DFT results

crystal & system & theory & remark & average bond length of 3-fold cation-coordinated OH at the termination with the lower vacuum level [Å] & average net Bader charge of OH with 3 cation neighbors at the lower-vacuum-level surface [e] & mean Bader charge of H2O bound to no cations (at the face with the lower vacuum level) [e] & avg. bond length of H$_{2}$O bound to 1 cation (lower-E$_{vac}$ face) [Å] & average H$_{2}$O Bader charge on the termination with the lower vacuum level (species bound to 1 cation) [e] \\
\hline
free-standing (110) slab of polar orthorhombic (Pca21) HfO$_{2}$ with 8 cation layers & polar c axis, coverage of 5 H$_{2}$O per 36 Å² on each face & r²SCAN+rVV10 & not checked against measurements; some molecules are loosely bound and turn easily; sensitive to the arrangement of H & 2.23 & -0.68 & -0.01 & 2.19 & -0.01 \\